formula	space group	theory	result	expt.
Cu1 Sb1 Sc2	Amm2, orthorhombic	r2SCAN	states at Fermi level with spin-orbit coupling 0.68 per eV per atom	-
F2 Gd1 S2 Y1	P4mm, tetragonal	r2SCAN	distance to the next valence band of its spin 0.00 eV	-
Br4 O1 Rb6	R-3c, rhombohedral	HSE06	computed least direct gap 2.86 eV; computed band gap with spin-orbit coupling 2.86 eV	-
Cl5 Ga1 K4	I4/m, tetragonal	r2SCAN+rVV10	formation energy -2.0 eV/atom	-
ZrTaRu2	Fm-3m	r2SCAN	nearest neighbours (Ta–Ru) 2.77 Å; nearest neighbours (Zr–Ru) 2.77 Å	-
Ge1 O2	Cc, monoclinic	r2SCAN	formation energy -1.7 eV/atom	Ge1 O2 (phase not stated): formation enthalpy -580 kJ/mol (298 K)
Bi1 S6 Sb3	P2_1/m, monoclinic	r2SCAN+rVV10	elastic constant (C11) 53.6 GPa; elastic constant (C12) 27.3 GPa; elastic constant (C13) 21.4 GPa; elastic constant (C22) 95.9 GPa; elastic constant (C23) 21.5 GPa; elastic constant (C33) 44.2 GPa	-
La3Pt8Bi	R3m	r2SCAN	resistivity times mean free path along worst axis 37.0 ×10⁻¹⁶ Ω m²	-